Pd6InTe2 (P-62m, no. 189); DFT-r2SCAN; electrons per atom (filled shells, Pd 4d): 9.3; band centre from the Fermi level (filled shells, Pd 4d): -2.97 eV; electrons per atom (filled shells, In 5s): 1.2; band centre from the Fermi level (filled shells, In 5s): -6.44 eV; electrons per atom (filled shells, In 5p): 2.0; band centre from the Fermi level (filled shells, In 5p): -3.60 eV